First-principles data

crystal & space group & system & theory & remark & result & observed \\
\hline
AlGa$_{6}$P$_{4}$As$_{3}$ & #44 & V$_{\mathrm{Ga}}^{0}$ (site 5 of 6), 28-atom cell & PBEsol & - & calculated largest spacing between adjacent energy levels near the Fermi level 0.956 eV; calculated gap between the highest occupied and lowest unoccupied levels 0.000 eV & - \\
Pt$_{12}$CrMn$_{3}$ & #229 & - & PBEsol & - & aggregate shear-wave velocity V$_{S}$ 2.354 km/s; Debye characteristic temperature from elastic data 322.0 K & - \\
SrMg3C8 & Cm & - & r2SCAN+D4 & doubtful: it includes the strain energy of another functional's geometry & mixing enthalpy with respect to C2/m MgC$_{2}$ and C2/m SrC$_{2}$ 66.78 meV atom⁻¹ & - \\
CdBa$_{2}$P$_{2}$ & #36 & (110) surface, 12.9 Å film & BLYP & - & E$_{vac}$ − E$_{CBM}$ 0.8 eV & - \\
SnAu$_{2}$SrS$_{4}$ & #23 & - & r2SCAN0 & - & calculated E$_{gap}$ 2.8 eV & - \\
In$_{3}$Rh$_{2}$ & - & (0001)-oriented film, about 11 Å thick, with Cd for the outermost In & SCAN+rVV10 & - & average DOS within approximately ±0.2 eV of the Fermi level 0.533 states/eV per atom & - \\
ordered Mg$_{0.2}$Cd$_{0.8}$Se$_{0.4}$Te$_{0.6}$ & #8 & - & PBEsol & - & aggregate shear-wave velocity V$_{S}$ 1.619 km/s; Debye characteristic temperature from elastic data 172.0 K & - \\
InCo$_{2}$Ta & #225 & (110) surface, 4.3 Å film & PBEsol+SOC & - & average DOS within approximately ±0.2 eV of the Fermi level 1.139 states/eV per atom; largest atomic spin magnetic moment 0.073 μ_B; largest single-atom μ$_{orb}$ (magnitude) 0.006 μ_B & - \\
Al$_{2}$O$_{3}$ & #194 & (10$\bar{1}$0) surface, 7.8 Å film & PBEsol & - & calculated E$_{gap}$ 2.8 eV & bulk Al2O3 (phase not stated): band gap 8.8 eV \\
Cu$_{3}$Ag$_{5}$ & #8 & V$_{\mathrm{Ag}}^{0}$ (site 2 of 4), 32-atom cell & HSE06 & - & average DOS within approximately ±0.4 eV of the Fermi level 0.231 states/eV per atom & - \\
GaV$_{2}$C MAX phase & - & (10$\bar{1}$0) surface, 12.6 Å film & HISS & doubtful: it includes the strain energy of another functional's geometry & surface energy σ 3.3 J m⁻² & - \\
PbSn2SSe2 & I4/mmm & - & B3LYP+SOC & - & calculated largest spacing between adjacent energy levels near the Fermi level 0.363 eV; calculated gap between the highest occupied and lowest unoccupied levels 0.363 eV & - \\
ordered Bi$_{2}$Se$_{0.5}$Te$_{2.5}$ & #44 & - & OFR2 & doubtful: it includes the strain energy of another functional's geometry & ΔE$_{f}$ -0.1 eV per atom & - \\
Y$_{6}$CSe$_{5}$ & #12 & Se$_{\mathrm{i}}^{0}$, 36-atom cell & MGGAC & - & average DOS within approximately ±0.4 eV of the Fermi level 0.328 states/eV per atom & - \\
GaAg$_{6}$Au$_{5}$ & #71 & (001) surface, 6.0 Å film & LDA & doubtful & average DOS within approximately ±0.2 eV of the Fermi level 0.375 states/eV per atom & - \\
ReO3-type ScF$_{3}$ & - & - & PET-MAD-S 1.6 (machine-learned potential) & - & elastic constant C$_{44}$ 81.82 GPa; ν$_{VRH}$ 0.307; longitudinal sound velocity v$_{l}$ (polycrystalline) 7.649 km/s; aggregate shear-wave velocity V$_{S}$ 4.038 km/s; Debye characteristic temperature from elastic data 529.3 K & - \\
Ni$_{4}$Pt$_{3}$CoFe & #8 & - & r2SCAN & - & bulk elastic modulus 222 GPa & - \\
Ni$_{5}$MnSe$_{8}$ & #119 & - & r2SCAN & doubtful & average DOS within approximately ±0.4 eV of the Fermi level 0.485 states/eV per atom; spin polarization near E$_{F}$ -47.43 %; largest atomic spin magnetic moment 3.875 μ_B & - \\
Mg$_{4}$RbSb$_{3}$ & #123 & V$_{\mathrm{Sb}}^{0}$ (4-fold site), 32-atom cell & HISS & doubtful & calculated largest spacing between adjacent energy levels near the Fermi level 0.878 eV; total magnetic moment per cell 1 μ_B & - \\
Mg$_{6}$Ca$_{3}$Sb$_{2}$PAs$_{3}$ & #157 & - & r2SCANh & - & mean atomic volume 25 Å^3/atom & - \\
Nb2RuAl3 & - & (10-10) film, about 13 Å thick (on the ordered crystal's own axes), with Ti for the outermost Al & HISS+SOC & - & calculated E$_{gap}$ 0.0 eV & - \\
rhombohedral V$_{2}$O$_{3}$ & - & Sn$_{\mathrm{V}}$, 1 in 16 & r2SCAN & - & average DOS within approximately ±0.4 eV of the Fermi level 0.437 states/eV per atom; spin polarization near E$_{F}$ 99.50 %; total magnetic moment per cell 31 μ_B; largest atomic spin magnetic moment 1.728 μ_B & - \\
Hf2AlC MAX phase & P63/mmc & - & HSEsol & - & calculated E$_{gap}$ 0.0 eV & - \\
half-Heusler SnCoTa & - & - & optPBE-vdW & - & calculated largest spacing between adjacent energy levels near the Fermi level 1.036 eV; calculated gap between the highest occupied and lowest unoccupied levels 1.036 eV & - \\
Bi$_{4}$Sc$_{2}$Ba$_{3}$ & #12 & (010) surface, 9.9 Å film & PBEsol & - & E$_{vac}$ − E$_{CBM}$ 3.2 eV & - \\
HfInAgS$_{4}$ & #74 & Cd$_{\mathrm{In}}$, 1 in 4 & PET-OMAD-S (machine-learned potential) & - & substitutional energy 0.9 eV & - \\
Fe5Co2Ni & Pm & neutral Co vacancy (8-fold site), 32-atom cell, from the pure elements & r2SCAN & - & formation energy 2.3 eV & - \\
beta-SeO$_{2}$ & - & Fe$_{\mathrm{Se}}$ (site 2 of 2), 1 in 8 & HSE06 & doubtful: it includes the strain energy of another functional's geometry & substitutional energy -0.3 eV & - \\
ZnTlCl$_{3}$ & #12 & V$_{\mathrm{Tl}}^{0}$, 30-atom cell & B3PW91 & - & calculated largest spacing between adjacent energy levels near the Fermi level 4.009 eV; calculated gap between the highest occupied and lowest unoccupied levels 1.249 eV; total magnetic moment per cell 1 μ_B; largest atomic spin magnetic moment 0.327 μ_B & - \\
WC-type ZrTe & - & Ta$_{\mathrm{Zr}}$, 1 in 18 & HSE06 & - & substitutional energy 2.4 eV & - \\
gamma-Fe & - & Al$_{\mathrm{Fe}}$, 1 in 27 & r2SCAN+rVV10 & - & average DOS within approximately ±0.4 eV of the Fermi level 0.809 states/eV per atom; spin polarization near E$_{F}$ -67.34 %; total magnetic moment per cell 72.51 μ_B; largest atomic spin magnetic moment 2.918 μ_B & - \\
NiMgP$_{2}$O$_{7}$ & #5 & S$_{\mathrm{O}}$ (site 1 of 4), 1 in 21 & PBEsol & doubtful & calculated largest spacing between adjacent energy levels near the Fermi level 1.672 eV & - \\